{"formula": "α-cristobalite SiO2(101) with 4.9 single silanols per nm²", "case": "N atom (in C2H8NSi; bonded to 2 C and Si; accepting an H bond from O) of the adsorbed product of the step O-SiH(NMe2)2* → O-SiH2(NMe2)* + MeN=CH2 (earlier: SiH(NMe2)3 binds at O-H and loses NMe2 as HNMe2), coverage 0.61 per nm²", "xc": "r2SCAN+rVV10", "remark": "the product may have lower forms", "N-C bond distance [angstrom]": 1.47, "N-Si bond distance [angstrom]": 1.74, "H-bond distance as acceptor, measured to the H on the donor O [angstrom]": 1.64, "height relative to the topmost heavy atom of the surface before adsorption [angstrom]": 1.7}
{"formula": "(2×2)-O/Ru(0001) (0.25 ML, hcp hollow)", "case": "N atom (bonded to 2 C and Sn, and to Ru of the surface; one of 2 alike) of intact adsorbed Sn(NMe2)4, coverage 0.99 per nm²", "xc": "r2SCAN+rVV10", "remark": "at best metastable, as a reacted form is lower; a bond of the surface opens", "N-C bond distance [angstrom]": 1.46, "N-Sn bond distance [angstrom]": 2.32, "N–Ru(surf) bond length [angstrom]": 2.23, "height relative to the topmost heavy atom of the surface before adsorption [angstrom]": 1.2}